tetragonal PdHf (P4/mmm) was studied in r²SCAN, where its density equals 12.96 g/cm3, its E_coh per atom equals 5.86 eV atom⁻¹ and its N(E_F) equals 0.652 per eV per atom.
Within r²SCAN, tetragonal Ni6VSi (P4/mmm) is found to have a density of 8.41 g/cm3, an energy relative to the most stable decomposition products of 18 meV per atom, an E_coh per atom of 4.97 eV atom⁻¹ and a N(E_F) of 0.57 per eV per atom.
Within GGA-PBEsol, RbSCN (Pmc21) is found to have a density of 2.58 g/cm3.
Within GGA-PBE, PbHfO3 (Pna21) is found to have a density of 9.97 g/cm3, an energy relative to the most stable decomposition products of 14 meV per atom and an E_coh per atom of 6.25 eV atom⁻¹.
Within r²SCAN, rock-salt LuTe (spin-restricted) is found to have a density of 9.21 g/cm3, an E_coh per atom of 4.53 eV atom⁻¹ and a N(E_F) of 0.54 per eV per atom.
K3AsS4 (Pnma) was studied in r2SCAN+rVV10, where its density equals 2.42 g/cm3, its energy relative to the most stable decomposition products equals -55 meV per atom and its E_coh per atom equals 3.32 eV atom⁻¹.
tetragonal TlRbSe2 (I4/mcm) was studied in r²SCAN, where its density equals 5.85 g/cm3, its energy relative to the most stable decomposition products equals -40 meV per atom and its E_coh per atom equals 2.78 eV atom⁻¹.
Within r²SCAN, orthorhombic Sn3CoFe2 (Cmmm) is found to have a density of 7.97 g/cm3, an energy relative to the most stable decomposition products of 167 meV per atom, an E_coh per atom of 3.89 eV atom⁻¹ and a N(E_F) of 0.56 per eV per atom.
Within r²SCAN, monoclinic Mo2LaLiO8 (C2) is found to have a density of 4.73 g/cm3, an energy relative to the most stable decomposition products of 9 meV per atom and an E_coh per atom of 5.90 eV atom⁻¹.
Within GGA-PBE, triclinic AlBiSiO5 (P-1) is found to have a density of 6.19 g/cm3 and an E_coh per atom of 5.61 eV atom⁻¹.
monoclinic SrCo3P4O14 (P21/c) was studied in r2SCAN+U, where its density equals 3.97 g/cm3 and its energy relative to the most stable decomposition products equals -7 meV per atom.
trigonal Sr2BaAs2 (P-3m1) was studied in r²SCAN, where its density equals 4.21 g/cm3, its energy relative to the most stable decomposition products equals -18 meV per atom and its E_coh per atom equals 3.63 eV atom⁻¹.
Within r²SCAN, tetragonal LuHO (P4/nmm) is found to have a density of 10.63 g/cm3, an energy relative to the most stable decomposition products of 5 meV per atom and an E_coh per atom of 5.60 eV atom⁻¹.
rhombohedral AgAsSe2 (R-3m) was studied in r²SCAN, where its density equals 6.60 g/cm3, its energy relative to the most stable decomposition products equals 69 meV per atom and its E_coh per atom equals 2.78 eV atom⁻¹.
Within GGA-PBE, tetragonal NbYF8 (P42/mmc) is found to have a density of 2.66 g/cm3, an energy relative to the most stable decomposition products of 29 meV per atom and an E_coh per atom of 5.53 eV atom⁻¹.
cubic Ti2LiS4 (Fd-3m) was studied in GGA-PBE, where its density equals 2.92 g/cm3, its energy relative to the most stable decomposition products equals 42 meV per atom, its E_coh per atom equals 4.86 eV atom⁻¹ and its N(E_F) equals 0.53 per eV per atom.
trigonal SrGeOsO6 (P312) was studied in r²SCAN, where its density equals 6.14 g/cm3, its energy relative to the most stable decomposition products equals 12 meV per atom and its E_coh per atom equals 5.30 eV atom⁻¹.
Within r2SCAN+rVV10, orthorhombic SnCsSb (Imm2) is found to have a density of 5.11 g/cm3, an energy relative to the most stable decomposition products of 30 meV per atom and an E_coh per atom of 2.77 eV atom⁻¹.
Within r²SCAN, triclinic AuLi3Cl4 (P-1) is found to have a density of 3.81 g/cm3, an energy relative to the most stable decomposition products of 40 meV per atom and an E_coh per atom of 3.26 eV atom⁻¹.
Within r²SCAN, rhombohedral MnNiNaO4 (R-3m) is found to have a density of 4.69 g/cm3, an energy relative to the most stable decomposition products of 172 meV per atom, an E_coh per atom of 4.45 eV atom⁻¹ and a N(E_F) of 0.35 per eV per atom.
Within r²SCAN, hexagonal LaBa2F7 (P63/mmc) is found to have a density of 5.27 g/cm3 and an E_coh per atom of 5.68 eV atom⁻¹.
Within r2SCAN+rVV10, orthorhombic AsPO4 (Pnma) is found to have a density of 3.79 g/cm3, an energy relative to the most stable decomposition products of -88 meV per atom and an E_coh per atom of 4.92 eV atom⁻¹.
tetragonal Be2Hf (I41/amd) was studied in r²SCAN, where its density equals 8.31 g/cm3, its energy relative to the most stable decomposition products equals 57 meV per atom, its E_coh per atom equals 4.80 eV atom⁻¹ and its N(E_F) equals 0.60 per eV per atom. In experiments on Be2Hf (P6/mmm), the density is 8.322 g/cm³ (X-ray density).
Within r²SCAN, orthorhombic CaNH (Pnma) is found to have a density of 2.70 g/cm3, an energy relative to the most stable decomposition products of -128 meV per atom and an E_coh per atom of 4.00 eV atom⁻¹.